Calculated properties

crystal, system, functional, remark, "core-level Cd 3d5/2 binding-energy shift (relative to Cd bonded to 2 C in gaseous CdMe2, after adding the adsorbate-free surface's work function) [eV]"
pristine copper (111) substrate, "Cd atom (in CH3Cd; bonded to C, and to 3 Cu of the surface) of reacted CdMe2 (split into CH3Cd (on Cu) and CH3 (on Cu)), 1.14 nm⁻² coverage", RPBE ΔSCF on r²SCAN+rVV10 geometries, not checked against measurements; other products may be lower, -2.34